formula; space group; functional; surface formation energy [J m-2]
(10-17)-oriented InGeTe2 surface; R-3m; r2SCAN+rVV10; 0.4